Simulation summary

Task: estimate the r2SCAN result for KLiGeAs2 (space group I-4m2, No. 119).
Answer: shear modulus G 18 GPa and modulus of elasticity 45 GPa

Task: estimate the r2SCAN result for a (10-14)-oriented surface of MgHf(BO3)2 (space group R-3, No. 148).
Answer: γ_surf 1.05 J/m^2

Task: estimate the r2SCAN result for Fe3Al3Si2 (space group P1, No. 1).
Answer: shear modulus G 98 GPa and modulus of elasticity 241 GPa

Task: estimate the PBEsol result for Mg11Zn4ScS16 (space group I4/mmm, No. 139).
Answer: ΔE_f -1.28 eV/atom

Q: What does r²SCAN+rVV10 give for a (10-14)-oriented surface of B2SO6 (space group R32, No. 155)?
A: The γ_surf is 0.12 J/m^2.

Q: What does r²SCAN+rVV10 give for a (102)-oriented surface of Li2ZnSe2 (space group P-4m2, No. 115)?
A: The γ_surf is 0.50 J/m^2.

Task: estimate the r2SCAN result for Sr4As2O (space group P4/nmm).
Answer: incompressibility 43 GPa

Q: What does r2SCAN give for Os2B (space group P63/mmc)?
A: The mean atomic volume is 11.6 Å^3/atom.

Q: What does r²SCAN+rVV10 give for a (021)-oriented surface of Cs4Bi2O5 (space group Cmcm, No. 63)?
A: The VBM depth below vacuum is 3.35 eV.

Q: What does HSE06 give for Mg27Te16Se7S4 (space group F-43m, No. 216)?
A: The computed energy band gap is 1.42 eV.

Task: estimate the r2SCAN result for TbRuAsO (space group P4/nmm, No. 129).
Answer: incompressibility 116 GPa

Q: What does r²SCAN+rVV10 give for SrPbCdF6 (space group P-3m1, No. 164)?
A: The net spin moment is 0.00 μB/atom.

Task: estimate the r²SCAN, against HSE06's band edges result for an interstitial H atom in alpha-strontium metasilicate.
Answer: E_C − E_D 2.16 eV, trap depth of the deepest defect level, relative to the nearest band edge 2.16 eV, acceptor level above the VBM 4.26 eV and H⁺ interstitial formation energy at the top of the valence band (chemical potential from H2 gas) -2.09 eV

Q: What does r2SCAN give for NaNi2InTe2 (space group P6_3/mmc, No. 194)?
A: The ΔE_f is -0.40 eV/atom.

Task: estimate the r2SCAN result for a (312)-oriented surface of Nb5Re2Os (space group I4/mmm, No. 139).
Answer: γ_surf 3.13 J/m^2

Q: What does HSE06+D3 give for IrSiTe3 (space group R-3)?
A: The ΔE_f is -0.30 eV/atom.

Q: What does r2SCAN give for a (20-21)-oriented surface of pentavanadium octasulfide (space group P3m1, No. 156)?
A: The γ_surf is 0.50 J/m^2.

Q: What does r2SCAN give for a (11-22)-oriented surface of Ta7N9 (space group P321, No. 150)?
A: The γ_surf is 2.10 J/m^2.

Task: estimate the r2SCAN result for SrPb2NdGaTi3O12 (space group P1, No. 1).
Answer: formation energy with respect to competing phases 31 meV atom⁻¹

Q: What does r²SCAN+U give for a (100)-oriented surface of Mg3NiV4P16O48 (space group P2, No. 3)?
A: The γ_surf is 0.96 J/m^2.

Q: What does PBEsol give for a (310)-oriented surface of Ca2Cu2Ga (space group Immm, No. 71)?
A: The WF is 3.27 eV.

Task: estimate the r2SCAN result for PbMg4Zn14Sn3Te2O32 (space group C2, No. 5).
Answer: net spin moment 0.00 μB/atom

Task: estimate the HSE06 result for BiRhO3 (space group I4/m, No. 87).
Answer: computed minimum vertical gap between the valence and conduction bands 1.52 eV

Task: estimate the the study of adsorption in HSE06 (starting from r²SCAN's structures) result for a (001)-oriented surface of Bi2ZrO5 (space group Pnma, No. 62).
Answer: CO adsorption energy (HSE06) -0.12 eV